ordered Hf0.5Zr0.5O2 (Pc), complex formed by a missing O atom and a missing Zr atom, chemically ordered alloy, most stable configuration at every charge state; HSE06 (remark: not checked against measurements); lowest principal value of the force dipole tensor at defect charge q = -4, Fermi level at the top of the valence band (positive when it dilates the crystal) 2.3 eV; second-largest principal value of the elastic dipole tensor P_ij at q = -4 with the Fermi level at the valence band edge (positive sign for expansion) 17.5 eV; P_1 in the -4 charge state for E_F = E_v (elastic dipole principal values ordered P_1 ≥ P_2 ≥ P_3, positive for dilatation of the crystal) 18.7 eV
2H-AlN, interstitial Sb atom, at the global minimum of its migration energy profile; PBEsol (remark: depends on the cell's size; a rival form or path lies close; not checked against measurements); lowest principal value of the force dipole tensor at defect charge q = -1, Fermi level at the top of the valence band (positive when it dilates the crystal) 29.0 eV; second-largest principal value of the elastic dipole tensor P_ij at q = -1 with the Fermi level at the valence band edge (positive sign for expansion) 35.8 eV; P_1 in the -1 charge state for E_F = E_v (elastic dipole principal values ordered P_1 ≥ P_2 ≥ P_3, positive for dilatation of the crystal) 42.9 eV
C (Fd-3m), complex formed by a substitutional Si atom and a single vacancy, minimum-energy configuration at every charge state; r²SCAN; lowest principal elastic dipole moment at charge 0 (positive sign: defect expands the lattice) -19.3 eV; P_2 (q = 0), elastic dipole tensor eigenvalue with P_1 ≤ P_2 ≤ P_3 (positive for expansion) 23.0 eV; largest eigenvalue of the defect force-dipole tensor at charge 0 (positive when the defect expands the lattice) 23.0 eV
hafnon (HfO4Si), interstitial H atom, minimum-energy configuration at every charge state; r²SCAN (remark: not checked against measurements); lowest principal value of the force dipole tensor at defect charge q = -1, Fermi level at the top of the valence band (positive when it dilates the crystal) -2.7 eV; second-largest principal value of the elastic dipole tensor P_ij at q = -1 with the Fermi level at the valence band edge (positive sign for expansion) 4.4 eV; P_1 in the -1 charge state for E_F = E_v (elastic dipole principal values ordered P_1 ≥ P_2 ≥ P_3, positive for dilatation of the crystal) 13.6 eV
low quartz (O2Si), Bi dopant on a Si site, minimum-energy configuration at every charge state; HSE06 (remark: the supercell may bias an open shell's anisotropy; not checked against measurements); lowest principal elastic dipole moment at charge 0 (positive sign: defect expands the lattice) -0.7 eV; P_2 (q = 0), elastic dipole tensor eigenvalue with P_1 ≤ P_2 ≤ P_3 (positive for expansion) 5.8 eV; largest eigenvalue of the defect force-dipole tensor at charge 0 (positive when the defect expands the lattice) 8.0 eV
Rh (Fm-3m), complex formed by a substitutional Nb atom and a single vacancy, at the global minimum of its migration energy profile; RPBE (remark: a rival form or path lies close; the same calculation in PBEsol missed its lab check); lowest principal elastic dipole moment (positive sign: defect expands the lattice) -4.0 eV; middle principal value of the elastic dipole tensor P_ij (positive = expands the crystal) -1.9 eV; largest eigenvalue of the defect force-dipole tensor (positive when the defect expands the lattice) -1.8 eV
β-Ga2O3 (C2/m), Cl on O's site next to N on O's site, in its lowest form at each charge; HSE06 (remark: the supercell may bias an open shell's anisotropy; not checked against measurements); lowest principal value of the force dipole tensor at defect charge q = +1, Fermi level at the top of the valence band (positive when it dilates the crystal) 11.2 eV; second-largest principal value of the elastic dipole tensor P_ij at q = +1 with the Fermi level at the valence band edge (positive sign for expansion) 15.0 eV; P_1 in the +1 charge state for E_F = E_v (elastic dipole principal values ordered P_1 ≥ P_2 ≥ P_3, positive for dilatation of the crystal) 15.4 eV
4H-CSi, interstitial Ir atom, minimum-energy configuration at every charge state; HSE06 (remark: not checked against measurements); lowest principal value of the force dipole tensor at defect charge q = +1, Fermi level at the top of the valence band (positive when it dilates the crystal) 24.9 eV; second-largest principal value of the elastic dipole tensor P_ij at q = +1 with the Fermi level at the valence band edge (positive sign for expansion) 31.3 eV; P_1 in the +1 charge state for E_F = E_v (elastic dipole principal values ordered P_1 ≥ P_2 ≥ P_3, positive for dilatation of the crystal) 33.7 eV
wurtzite GaN, complex formed by a P dopant on a N site and an interstitial H atom, minimum-energy configuration at every charge state; HSE06 (remark: not checked against measurements); lowest principal value of the force dipole tensor at defect charge q = +1, Fermi level at the top of the valence band (positive when it dilates the crystal) 20.5 eV; second-largest principal value of the elastic dipole tensor P_ij at q = +1 with the Fermi level at the valence band edge (positive sign for expansion) 25.4 eV; P_1 in the +1 charge state for E_F = E_v (elastic dipole principal values ordered P_1 ≥ P_2 ≥ P_3, positive for dilatation of the crystal) 30.8 eV
c-BN, interstitial H atom, at the global minimum of its migration energy profile; PBEsol (remark: not checked against measurements); lowest principal value of the force dipole tensor at defect charge q = +1, Fermi level at the top of the valence band (positive when it dilates the crystal) 3.6 eV; second-largest principal value of the elastic dipole tensor P_ij at q = +1 with the Fermi level at the valence band edge (positive sign for expansion) 5.9 eV; P_1 in the +1 charge state for E_F = E_v (elastic dipole principal values ordered P_1 ≥ P_2 ≥ P_3, positive for dilatation of the crystal) 19.1 eV
zinc-blende AlAs (F-43m), interstitial N, in the lowest form on its migration path; r²SCAN (remark: not checked against measurements); lowest principal value of the force dipole tensor at defect charge q = -1, Fermi level at the top of the valence band (positive when it dilates the crystal) 1.0 eV; second-largest principal value of the elastic dipole tensor P_ij at q = -1 with the Fermi level at the valence band edge (positive sign for expansion) 3.9 eV; P_1 in the -1 charge state for E_F = E_v (elastic dipole principal values ordered P_1 ≥ P_2 ≥ P_3, positive for dilatation of the crystal) 8.5 eV
HfO2 (Pca21), Ti on Hf's site, in its lowest form at each charge; DD-r2SCAN (remark: not checked against measurements); lowest principal elastic dipole moment at charge 0 (positive sign: defect expands the lattice) -8.5 eV; P_2 (q = 0), elastic dipole tensor eigenvalue with P_1 ≤ P_2 ≤ P_3 (positive for expansion) -6.2 eV; largest eigenvalue of the defect force-dipole tensor at charge 0 (positive when the defect expands the lattice) -3.7 eV
diamond cubic Si, complex formed by a substitutional N atom and a single vacancy, at the global minimum of its migration energy profile; HSE06 (remark: the same calculation in r2SCAN missed its lab check); lowest principal value of the force dipole tensor at defect charge q = -1, Fermi level at the top of the valence band (positive when it dilates the crystal) -26.8 eV; second-largest principal value of the elastic dipole tensor P_ij at q = -1 with the Fermi level at the valence band edge (positive sign for expansion) -26.8 eV; P_1 in the -1 charge state for E_F = E_v (elastic dipole principal values ordered P_1 ≥ P_2 ≥ P_3, positive for dilatation of the crystal) -6.1 eV
zinc blende Si0.5Ge0.5, Cu dopant on a Si site, chemically ordered alloy, most stable configuration at every charge state; HSE06 (remark: not checked against measurements); lowest principal value of the force dipole tensor at defect charge q = -2, Fermi level at the top of the valence band (positive when it dilates the crystal) -4.3 eV; second-largest principal value of the elastic dipole tensor P_ij at q = -2 with the Fermi level at the valence band edge (positive sign for expansion) 2.0 eV; P_1 in the -2 charge state for E_F = E_v (elastic dipole principal values ordered P_1 ≥ P_2 ≥ P_3, positive for dilatation of the crystal) 2.0 eV
CuAu-I ordered In0.5Ga0.5As, Ga antisite on the As site, chemically ordered alloy, most stable configuration at every charge state; r²SCAN (remark: not checked against measurements); lowest principal value of the force dipole tensor at defect charge q = -1, Fermi level at the top of the valence band (positive when it dilates the crystal) -4.1 eV; second-largest principal value of the elastic dipole tensor P_ij at q = -1 with the Fermi level at the valence band edge (positive sign for expansion) 2.9 eV; P_1 in the -1 charge state for E_F = E_v (elastic dipole principal values ordered P_1 ≥ P_2 ≥ P_3, positive for dilatation of the crystal) 5.0 eV
GaInO4Zn (P2/m), complex formed by a Hf dopant on an In site and a missing Zn atom, ordered-cation model, ground-state structure for each q; DD-r2SCAN (remark: not checked against measurements); lowest principal value of the force dipole tensor at defect charge q = -1, Fermi level at the top of the valence band (positive when it dilates the crystal) -6.6 eV; second-largest principal value of the elastic dipole tensor P_ij at q = -1 with the Fermi level at the valence band edge (positive sign for expansion) -0.4 eV; P_1 in the -1 charge state for E_F = E_v (elastic dipole principal values ordered P_1 ≥ P_2 ≥ P_3, positive for dilatation of the crystal) 2.3 eV
cubic Sc2O3 (Ia-3), interstitial F, in the lowest form on its migration path; PBEsol (remark: not checked against measurements); lowest principal value of the force dipole tensor at defect charge q = -1, Fermi level at the top of the valence band (positive when it dilates the crystal) 4.9 eV; second-largest principal value of the elastic dipole tensor P_ij at q = -1 with the Fermi level at the valence band edge (positive sign for expansion) 8.5 eV; P_1 in the -1 charge state for E_F = E_v (elastic dipole principal values ordered P_1 ≥ P_2 ≥ P_3, positive for dilatation of the crystal) 8.5 eV
A-La2O3, interstitial Sn atom, at the global minimum of its migration energy profile; r²SCAN (remark: a rival form or path lies close; not checked against measurements); lowest principal value of the force dipole tensor at defect charge q = +4, Fermi level at the top of the valence band (positive when it dilates the crystal) 10.5 eV; second-largest principal value of the elastic dipole tensor P_ij at q = +4 with the Fermi level at the valence band edge (positive sign for expansion) 10.5 eV; P_1 in the +4 charge state for E_F = E_v (elastic dipole principal values ordered P_1 ≥ P_2 ≥ P_3, positive for dilatation of the crystal) 35.0 eV
fluorite-type CoSi2 (Fm-3m), Pt on Co's site next to a vacancy of Co, in the lowest form on its migration path; RPBE (remark: a rival form or path lies close; not checked against measurements); lowest principal elastic dipole moment (positive sign: defect expands the lattice) 3.6 eV; middle principal value of the elastic dipole tensor P_ij (positive = expands the crystal) 4.4 eV; largest eigenvalue of the defect force-dipole tensor (positive when the defect expands the lattice) 4.4 eV
alpha-Al2O3 (R-3c), complex formed by a Zn dopant on an Al site and a missing Al atom, at the global minimum of its migration energy profile; r²SCAN (remark: the pair may not be bound; a rival form or path lies close; not checked against measurements); lowest principal value of the force dipole tensor at defect charge q = -4, Fermi level at the top of the valence band (positive when it dilates the crystal) 1.0 eV; second-largest principal value of the elastic dipole tensor P_ij at q = -4 with the Fermi level at the valence band edge (positive sign for expansion) 30.6 eV; P_1 in the -4 charge state for E_F = E_v (elastic dipole principal values ordered P_1 ≥ P_2 ≥ P_3, positive for dilatation of the crystal) 33.2 eV
diamond-cubic Ge, complex formed by a substitutional C atom and an interstitial F atom, minimum-energy configuration at every charge state; HSE06; lowest principal value of the force dipole tensor at defect charge q = +1, Fermi level at the top of the valence band (positive when it dilates the crystal) -8.6 eV; second-largest principal value of the elastic dipole tensor P_ij at q = +1 with the Fermi level at the valence band edge (positive sign for expansion) -8.3 eV; P_1 in the +1 charge state for E_F = E_v (elastic dipole principal values ordered P_1 ≥ P_2 ≥ P_3, positive for dilatation of the crystal) 2.7 eV
WC-type NTa, Cr dopant on a Ta site; r²SCAN (remark: not checked against measurements); lowest principal elastic dipole moment (positive sign: defect expands the lattice) -14.1 eV; middle principal value of the elastic dipole tensor P_ij (positive = expands the crystal) -9.0 eV; largest eigenvalue of the defect force-dipole tensor (positive when the defect expands the lattice) -9.0 eV
anatase TiO2 (I41/amd), Co on Ti's site, in its lowest form at each charge; r²SCAN (remark: the supercell may bias an open shell's anisotropy; not checked against measurements); lowest principal value of the force dipole tensor at defect charge q = -1, Fermi level at the top of the valence band (positive when it dilates the crystal) -0.8 eV; second-largest principal value of the elastic dipole tensor P_ij at q = -1 with the Fermi level at the valence band edge (positive sign for expansion) 0.9 eV; P_1 in the -1 charge state for E_F = E_v (elastic dipole principal values ordered P_1 ≥ P_2 ≥ P_3, positive for dilatation of the crystal) 3.4 eV
rock-salt TiN (Fm-3m), Pt on Ti's site next to a vacancy of Ti, in the lowest form on its migration path; PBEsol (remark: not checked against measurements); lowest principal elastic dipole moment (positive sign: defect expands the lattice) 5.6 eV; middle principal value of the elastic dipole tensor P_ij (positive = expands the crystal) 9.5 eV; largest eigenvalue of the defect force-dipole tensor (positive when the defect expands the lattice) 11.7 eV
O4SiZr (I41/amd), La dopant on a Zr site, minimum-energy configuration at every charge state; HSE06 (remark: the supercell may bias an open shell's anisotropy; not checked against measurements); lowest principal elastic dipole moment at charge 0 (positive sign: defect expands the lattice) 22.5 eV; P_2 (q = 0), elastic dipole tensor eigenvalue with P_1 ≤ P_2 ≤ P_3 (positive for expansion) 26.0 eV; largest eigenvalue of the defect force-dipole tensor at charge 0 (positive when the defect expands the lattice) 30.6 eV
cubic O3Y2 (Ia-3), native O interstitial, minimum-energy configuration at every charge state; r²SCAN (remark: not checked against measurements); lowest principal value of the force dipole tensor at defect charge q = -2, Fermi level at the top of the valence band (positive when it dilates the crystal) 8.1 eV; second-largest principal value of the elastic dipole tensor P_ij at q = -2 with the Fermi level at the valence band edge (positive sign for expansion) 11.1 eV; P_1 in the -2 charge state for E_F = E_v (elastic dipole principal values ordered P_1 ≥ P_2 ≥ P_3, positive for dilatation of the crystal) 11.1 eV
monoclinic ZrO2 (P21/c), Si on Zr's site next to a vacancy of O, in its lowest form at each charge; DD-r2SCAN (remark: not checked against measurements); lowest principal value of the force dipole tensor at defect charge q = +2, Fermi level at the top of the valence band (positive when it dilates the crystal) -17.2 eV; second-largest principal value of the elastic dipole tensor P_ij at q = +2 with the Fermi level at the valence band edge (positive sign for expansion) -6.9 eV; P_1 in the +2 charge state for E_F = E_v (elastic dipole principal values ordered P_1 ≥ P_2 ≥ P_3, positive for dilatation of the crystal) 10.2 eV
cubic AsGa, interstitial Sn atom, at the global minimum of its migration energy profile; HSE06 (remark: a rival form or path lies close; the same calculation in r2SCAN missed its lab check); lowest principal value of the force dipole tensor at defect charge q = +2, Fermi level at the top of the valence band (positive when it dilates the crystal) 15.1 eV; second-largest principal value of the elastic dipole tensor P_ij at q = +2 with the Fermi level at the valence band edge (positive sign for expansion) 15.1 eV; P_1 in the +2 charge state for E_F = E_v (elastic dipole principal values ordered P_1 ≥ P_2 ≥ P_3, positive for dilatation of the crystal) 15.4 eV
bixbyite In2O3, interstitial Mn atom, at the global minimum of its migration energy profile; r²SCAN (remark: the supercell may bias an open shell's anisotropy; not checked against measurements); lowest principal value of the force dipole tensor at defect charge q = +2, Fermi level at the top of the valence band (positive when it dilates the crystal) 10.1 eV; second-largest principal value of the elastic dipole tensor P_ij at q = +2 with the Fermi level at the valence band edge (positive sign for expansion) 10.1 eV; P_1 in the +2 charge state for E_F = E_v (elastic dipole principal values ordered P_1 ≥ P_2 ≥ P_3, positive for dilatation of the crystal) 13.4 eV
β-N4Si3, Sn dopant on a Si site, minimum-energy configuration at every charge state; DD-r2SCAN (remark: not checked against measurements); lowest principal value of the force dipole tensor at defect charge q = -2, Fermi level at the top of the valence band (positive when it dilates the crystal) 8.4 eV; second-largest principal value of the elastic dipole tensor P_ij at q = -2 with the Fermi level at the valence band edge (positive sign for expansion) 9.7 eV; P_1 in the -2 charge state for E_F = E_v (elastic dipole principal values ordered P_1 ≥ P_2 ≥ P_3, positive for dilatation of the crystal) 31.6 eV